PBEsol+DMFT gives rhombohedral LaCuO3 a maximum long-time d-shell magnetic moment in the paramagnetic phase of 0.101 μB, a largest instantaneous d-electron local moment of 0.941 μB and a quasiparticle mass enhancement of 1.323.
r2SCAN+D3(BJ) gives C14H18Ag2Cl4N2 (#12) an average volume per atom of 11.1 Å³/atom.
r2SCAN gives RhSn2 (Cmce) (+1% biaxial strain in the (010) plane) a longest Rh bond length in the first coordination shell of 2.932 angstrom and a strain perpendicular to the (010) plane of -0.778 %.
PBEsol predicts that ScGaSi2 (#164) (remark: without LO-TO splitting) has a highest-frequency Γ mode without LO–TO splitting of 391 1/cm.
PBEsol predicts that CoSn4 (#68) (on the lattice of AuSn4) has a mean distance to the closest neighbouring atom of 2.752 angstrom and a ⟨d⟩ from the Co site to its 8 NNs of 2.763 angstrom.
PET-OMat-S (machine-learned potential) predicts that CoAu5In2Bi2 (P3m1) (at 2 GPa) has an average volume per atom of 21.8 Å³/atom.
PBEsol predicts that Ta2RhAuCo2Cd2 (#115) (+2% biaxial strain in the (110) plane) has a magnetization M of 0.13 μ_B/atom.
PBEsol+D3(BJ) predicts that 2H-CuGaO2 (+2% uniaxial strain along [0001], other dimensions held) (remark: doubtful) has a harmonic average of the effective mass of holes over crystal directions of 4.263 m_0.
MACE-MPA-0 (machine-learned potential) predicts that Fe2Mn (#71) (remark: not the ground state) has a lowest ω_opt(Γ) (< 0 if imaginary) of 141.5 1/cm.
PBEsol predicts that Sn2Mg2SSe3 (#156) (remark: doubtful) has a harmonic average of the effective mass of holes over crystal directions of 0.558 m_0.
HSE06 gives CuCd2GaS4 (I-42m) (-1% uniaxial strain along [001]) an average volume per atom of 22.1 Å³/atom.
PET-OMAD-S (machine-learned potential) predicts that Sc2CuGe3 (#187) has an average volume per atom of 16.9 Å³/atom.
HSE06 predicts that TiNbN2 (#123) (-0.8% biaxial strain in the (001) plane) has an average volume per atom of 9.8 Å³/atom.
rVV10 gives C10H24N2NiO6 (#5) (at 1 GPa) (remark: without LO-TO splitting) a highest-frequency Γ mode without LO–TO splitting of 3376 1/cm.
BEEF-vdW gives Ga4Bi3N (#221) (remark: without LO-TO splitting) a highest-frequency Γ mode without LO–TO splitting of 154 1/cm.
PET-MAD-S 1.6 (machine-learned potential) predicts that PdSn3Bi3 (#107) has a ΔHf of 0.07 eV per atom.
SevenNet-l3i5 (machine-learned potential) predicts that BaTiTe3 (#156) has a ΔHf of -0.89 eV per atom.
r2SCAN predicts that RhZn2Ga (#11) (-0.5% biaxial strain in the (001) plane) has an average volume per atom of 13.9 Å³/atom.
PBEsol gives CdCr2SnO6 (#146) a Voigt–Reuss–Hill shear modulus of 79.72 GPa, a polycrystalline Young's modulus (Hill) of 209.1 GPa, an elastic modulus C11 of 327.4 GPa, an elastic modulus C12 of 163.9 GPa, an elastic modulus C13 of 128.4 GPa and an elastic modulus C33 of 217.8 GPa.
r2SCAN gives NpRh2Ge2 (#139) (+4.5% uniaxial strain along [001]) a magnetization M of 0.88 μ_B/atom.
PBEsol gives Rb5AuO2Se (#123) (remark: doubtful) a CBM effective mass of 0.93 m_0.
SevenNet-0 (machine-learned potential) gives Li6H2ClF3 (#8) (remark: doubtful: it relaxed to a cell whose proportions differ from the given one's by over 8%; without LO-TO splitting) a highest-frequency Γ mode without LO–TO splitting of 1203 1/cm.
HSE06 predicts that Li6UO6 (#166) (+2% uniaxial strain along [1-100]) has a theoretical energy gap of 4.03 eV.
PET-MAD-S 1.6 (machine-learned potential) predicts that Ba3Li3CdAu4 (#8) (remark: without LO-TO splitting) has a highest-frequency Γ mode without LO–TO splitting of 328 1/cm.
r2SCAN gives In4AlN4As (#119) an average volume per atom of 16.4 Å³/atom.
LDA predicts that AgCo2Sn4 (#166) (remark: doubtful) has a DOS within ~0.2 eV of EF of 0.557 states/eV per atom.
r2SCAN+D3(BJ) predicts that InGeP (#186) has a DOS within ~0.2 eV of EF of 0.380 states/eV per atom.
r2SCAN predicts that MnBiAsO5 (#2) has a ΔHf of -1.63 eV per atom.
OFR2 predicts that Nb2Ga3 (#63) has a theoretical energy gap of 0.00 eV.
r2SCAN predicts that Ta3V2Al6 (#65) has an average volume per atom of 15.6 Å³/atom.
HSE06 gives ordered Mg0.25Hg0.75Te (#160) a theoretical Eg^dir of 0.414 eV.
rev-vdW-DF2 gives BiTe (#225) (remark: doubtful) an average electron speed at the Fermi level of 11.77 10⁵ m/s.